First-principles data

crystal; case; theory; remark; result
polar orthorhombic (Pca21) HfO2 with Tb on 12.5% of the cation sites and compensating vacancies on 3.12% of the O sites; stress-free, one quasi-random Hf28Tb4O62 cell, lowest unconstrained path found for polarization reversal in 32 formula units; HSE06 on r²SCAN+rVV10 geometries; 4f levels left out; calculated bandgap energy (at the transition state) 5.59 eV
Hf0.5Zr0.5O2:Ba (Pca2₁, 3.12% cation-site substitution, 1.56% of O sites vacant for charge balance); clamped to the polar phase's (001) plane at -2% biaxial strain, in its own lowest orientation, one quasi-random Zr16Hf15BaO63 cell; PBEsol; not checked against measurements; calculated bandgap energy (counting any defect levels) 3.83 eV
ZB Al0.75Sc0.25N containing 8.33% calcium and 8.33% zirconium (cation basis); stress-free, one quasi-random Al28Sc12Zr4Ca4N48 cell; LDA; the same calculation in HSE06 missed its lab check; calculated bandgap energy (counting any defect levels) 1.91 eV
HfO2:Al (Pca2₁, 12.5% cation-site substitution, 3.12% of O sites vacant for charge balance); clamped to the polar phase's (111) plane at -2% biaxial strain, in its own lowest orientation, one quasi-random Hf28Al4O62 cell; HSE06 on r²SCAN+rVV10 geometries; not checked against measurements; calculated bandgap energy (counting any defect levels) 5.37 eV
ZrO2:Zn (Pca2₁, 3.12% cation-site substitution, 1.56% of O sites vacant for charge balance); clamped to the polar phase's (001) plane at 0% biaxial strain, in its own lowest orientation, one quasi-random Zr31ZnO63 cell; HSE06 on r²SCAN+rVV10 geometries; not checked against measurements; calculated bandgap energy (counting any defect levels) 5.04 eV
defective CaTiO3 in the perovskite structure with 1 O vacancy and 2 Ti-site Er per 8 f.u.; lowest arrangement found, stress-free, space group P1; LDA; "not checked against measurements; 4f levels left out"; calculated bandgap energy 3.08 eV
(Mg, Zr) co-doped layered hexagonal AlN with 8.33% Mg and 8.33% Zr on the cation sites, layers held flat; clamped to the wurtzite phase's (0001) plane at -3% biaxial strain, one quasi-random Al40Mg4Zr4N48 cell; HSE06 on r²SCAN+rVV10 geometries; this method missed its lab check; calculated bandgap energy (counting any defect levels) 2.97 eV
ZB AlN containing 4.17% beryllium and 4.17% germanium (cation basis); stress-free, one quasi-random Al44Be2Ge2N48 cell; LDA; the same calculation in HSE06 missed its lab check; calculated bandgap energy (counting any defect levels) 2.69 eV
wurtzite AlN co-doped with Sr (12.5% of cation sites) and Hf (12.5% of cation sites); stress-free, one quasi-random Al36Sr6Hf6N48 cell; LDA; the same calculation in HSE06 missed its lab check; calculated bandgap energy (counting any defect levels) 1.38 eV
ZB AlN containing 12.5% beryllium and 12.5% hafnium (cation basis); stress-free, one quasi-random Al36Be6Hf6N48 cell; r²SCAN+rVV10; the same calculation in HSE06 missed its lab check; calculated bandgap energy (counting any defect levels) 2.93 eV
layered hexagonal GaN doped with 16.7 cat% In, held flat; clamped to the wurtzite phase's (0001) plane at +1% biaxial strain, one quasi-random Ga40In8N48 cell; r²SCAN+rVV10; the same calculation in HSE06 missed its lab check; calculated bandgap energy (counting any defect levels) 1.83 eV
monolayer PbGeSSe in the SnS structure (Ge, Se above, Pb, S below); relaxed from a polar start; PBEsol; not checked against measurements; calculated bandgap energy 1.03 eV
Pbcn-phase Hf0.5Zr0.5O2 with Si and Ce substituting 3.12% and 3.12% of the cations, respectively; stress-free, one quasi-random Hf15Zr15SiCeO64 cell; HSE06 on r²SCAN+rVV10 geometries; not checked against measurements; calculated bandgap energy (counting any defect levels) 4.27 eV
layered hexagonal (held flat) GaN with Ca on 8.33% of the cation sites and Zr on 8.33% of the cation sites; clamped to the wurtzite phase's (0001) plane at -2% biaxial strain, one quasi-random Ga40Ca4Zr4N48 cell; r²SCAN+rVV10; the same calculation in HSE06 missed its lab check; calculated bandgap energy (counting any defect levels) 1.92 eV
wurtzite ZnO co-doped with Li (4.17% of cation sites) and B (4.17% of cation sites); stress-free, one quasi-random Zn44Li2B2O48 cell; HSE06 on r²SCAN+rVV10 geometries; this method missed its lab check; calculated bandgap energy (counting any defect levels) 2.59 eV
substoichiometric antipolar Pbca Hf0.5Zr0.5O2 missing 3.12% of its oxygen atoms, with the vacancies uncompensated; clamped to the polar phase's (001) plane at -2% biaxial strain, in its own lowest orientation, one quasi-random Hf16Zr16O62 cell; PBEsol; not checked against measurements; calculated bandgap energy (counting any defect levels) 1.36 eV
polar orthorhombic (Pca21) ZrO2 with Ce on 12.5% of the cation sites; (111) film at +2% biaxial strain, one quasi-random Zr28Ce4O64 cell, uniform polarization reversal with the polar and spacer layers swapping roles; HSE06 on r²SCAN+rVV10 geometries; -; calculated bandgap energy (at the transition state) 3.96 eV
8-formula-unit KTaO3 perovskite supercell with 6 Na substituted for K; one quasi-random cell, stress-free, space group P42mc; HSE06 on r²SCAN+rVV10 geometries; not checked against measurements; calculated bandgap energy 3.90 eV
Ba-doped m-HfO2 (P21/c), 6.25 cat% Ba, with 3.12% compensating O vacancies; clamped to the polar phase's (111) plane at +2% biaxial strain, in its own lowest orientation, one quasi-random Hf30Ba2O62 cell; HSE06 on r²SCAN+rVV10 geometries; "not checked against measurements; the monoclinic phase is strongly distorted"; calculated bandgap energy (counting any defect levels) 5.56 eV
a bilayer of HfSSe (S-Hf-Se from the bottom) on HfS2 in AbC AbC stacking; sites lettered from the bottom, anions in capitals, strained to a common lattice; LDA; not checked against measurements; calculated bandgap energy 0.29 eV
Hf0.75Zr0.25O2 (Pbcn, SG 60) with gallium at 6.25% of cation sites, charge neutrality being kept by oxygen vacancies at 1.56% of oxygen sites; stress-free, one quasi-random Hf23Zr7Ga2O63 cell; r²SCAN; not checked against measurements; calculated bandgap energy (counting any defect levels) 4.18 eV
α-PbO2-type (TiO2)_16 cell with Dy occupying 1 and Ta occupying 1 of the Ti positions; lowest arrangement found, stress-free, space group P1; HSE06 on r²SCAN+rVV10 geometries; "not checked against measurements; the α-PbO2-type cell's phonons weren't tested; 4f levels left out"; calculated bandgap energy 4.35 eV
(Zn, Ge) co-doped layered hexagonal AlN with 12.5% Zn and 12.5% Ge on the cation sites, layers held flat; stress-free, one quasi-random Al36Zn6Ge6N48 cell; LDA; the same calculation in HSE06 missed its lab check; calculated bandgap energy (counting any defect levels) 1.19 eV
Ba-doped rock-salt CaO (1 Ba replacing Ca in 16 formula units); stress-free, space group Im-3m; DD-PBE0 on r²SCAN+rVV10 geometries; not checked against measurements; calculated bandgap energy 5.77 eV
HfO2 + 6.25 at.% Y (cation basis), orthorhombic Pbca, antipolar, with 1.56% of O sites empty to balance the dopant charge; clamped to the polar phase's (111) plane at +2% biaxial strain, in its own lowest orientation, one quasi-random Hf30Y2O63 cell; r²SCAN+rVV10; not checked against measurements; calculated bandgap energy (counting any defect levels) 4.48 eV
ZrO2:Sn (Pca2₁, Sn on 6.25% of cation sites); (111) film at +2% biaxial strain, one quasi-random Zr30Sn2O64 cell, lowest unconstrained path found for polarization reversal in 32 formula units; HSE06 on r²SCAN+rVV10 geometries; the saddle is unconfirmed; calculated bandgap energy (at the transition state) 5.64 eV
a bilayer of SnSSe (S-Sn-Se from the bottom) on PtSe2 in AbC AbC stacking; sites lettered from the bottom, anions in capitals, strained to a common lattice; HSE06 on r²SCAN+rVV10 geometries; not checked against measurements; calculated bandgap energy 0.93 eV
monoclinic (P21/c) HfO2 with Sr on 6.25% of the cation sites and Mo on 6.25% of the cation sites; stress-free, one quasi-random Hf28Sr2Mo2O64 cell; r²SCAN+rVV10; not checked against measurements; calculated bandgap energy (counting any defect levels) 2.01 eV
polar orthorhombic (Pca21) Hf0.5Zr0.5O2 with Al on 3.12% of the cation sites, Gd on 3.12% of the cation sites and compensating vacancies on 1.56% of the O sites; stress-free, one quasi-random Hf15Zr15AlGdO63 cell, uniform polarization reversal with oxygen crossing the cation planes, through Pbcm; HSE06 on r²SCAN+rVV10 geometries; 4f levels left out; calculated bandgap energy (at the transition state) 5.14 eV
monolayer PtSSe on monolayer GaS, S-Pt-Se from the bottom, in AbbA BaC stacking; sites lettered from the bottom, anions in capitals, strained to a common lattice; r²SCAN+rVV10; not checked against measurements; calculated bandgap energy 1.34 eV
rock-salt Zn0.67Mg0.33O with 8.33% Sc substitution and 4.17% compensating cation vacancies (both per cation site); stress-free, one quasi-random Zn26Mg16Sc4O48 cell; HSE06 on r²SCAN+rVV10 geometries; this method missed its lab check; calculated bandgap energy (counting any defect levels) 3.83 eV
SrZrO3 perovskite with 1 Zr on Sr sites and 1 strontium vacancy per 8 f.u.; lowest arrangement found, stress-free, space group Pmm2; DD-PBE0 on r²SCAN+rVV10 geometries; not checked against measurements; calculated bandgap energy 5.67 eV